| crystal | space group | system | functional | remark | result |
|---|---|---|---|---|---|
| PtPd4Bi | C2/m | - | PBEsol | - | DOS within ~0.2 eV of E_F 0.658 states/eV per atom; arithmetic mean of the Voigt and Reuss shear moduli 39.76 GPa; Young's modulus E in the Hill approximation 111.1 GPa; Hill-averaged Poisson ratio 0.397; polycrystalline longitudinal elastic wave velocity v_l 4.042 km s⁻¹; transverse acoustic velocity v_T in polycrystalline form 1.668 km s⁻¹ |
| BiAlO3 | P4mm | Hg substituting for Al, 1 in 8 | r²SCAN | doubtful: the moment doesn't fit the electron count, so bands are partly filled on this k-mesh | net spin magnetisation per cell 0.627 μB; largest on-site spin moment 0.059 μB |
| NpO2F2 | R-3m | - | HSE06 | - | calculated band gap E_g 3.6 eV |
| PuOF | P4/nmm | - | r2SCAN+SOC | - | magnetic moment 1.6 μ_B/atom |
| NaAgIn2Te4 | I-42m | Cd-on-In substitution (Cd_In), site fraction 1/8 | SOGGA11 | - | calculated largest E_g near the Fermi energy 1.158 eV; calculated energy gap between occupied and unoccupied states 0.000 eV |
| NiAs-type ScTe | - | Sn-on-Sc substitution (Sn_Sc), site fraction 1/24 | r²SCAN | - | unit cell dimension a 4.176 Å; c lattice constant 6.899 Å; average distance from the dopant site to its 6 nearest neighbors 3.087 Å; change in average atomic volume 1.334 % |
| Ti2Ni2Sn | P42/mnm | neutral Ti vacancy (V_Ti) (7-fold site), pure-element reservoirs, 40-atom supercell | PET-OMAD-S (machine-learned potential) | - | defect formation energy 3.0 eV |
| La3HfSb5 | P63/mcm | neutral Sb vacancy (V_Sb) (7-fold site), 36-site supercell | r²SCAN | - | mean radial shift ⟨Δr⟩ of the defect's first neighbours (negative if inward) 0.107 Å; greatest distance moved by any host atom 0.170 Å |
| Ca2Au4Zn3Sn | P-4m2 | neutral Ca-on-Zn antisite (Ca_Zn) (5-fold site), 30-site supercell | HSE06 | - | DOS within ~0.4 eV of E_F 0.322 states/eV per atom |
| chalcopyrite CdSiAs2 | - | N-on-As substitution (N_As), site fraction 1/16 | PET-OMAD-S (machine-learned potential) | - | substitutional energy -0.1 eV |
| Ba3Au4Cu2 | C2/m | (010) surface plane, film 4.6 angstroms in thickness | HSE06 | - | DOS within ~0.2 eV of E_F 0.386 states/eV per atom |
| Cs2LiAlCl6 | Fm-3m | Si substituting for Al, 1 in 4 | HSE06 | - | calculated largest E_g near the Fermi energy 2.425 eV; calculated energy gap between occupied and unoccupied states 1.134 eV; net spin magnetisation per cell 1 μB; largest on-site spin moment 0.304 μB |
| LiInI4O12 | P-1 | 2D sheet, 2 monolayers | PET-MAD-S 1.6+D3(BJ) (machine-learned potential) | - | cleavage energy 0.6 J m-2 |
| Ba3ZrRu2O9 | P63/mmc | P-on-O substitution (P_O) (next to 2 Ru), site fraction 1/18 | HSE06 | doubtful: the cells may differ in a second way, such as a distortion that only some of them made, so their differences needn't come from the stated change | DOS within ~0.4 eV of E_F 0.139 states/eV per atom |
| Fe5Pt4Pd | P2/m | (110) surface plane, film 4.6 angstroms in thickness | HSE12s | doubtful: it includes the strain energy of another functional's geometry | surface formation energy 1.8 J m-2 |
| TiV2 | - | film with its surfaces parallel to the (110) planes, around 9 angstroms thick, outermost titanium swapped out for zirconium | MS-PBEl | - | electron work function 4.1 eV |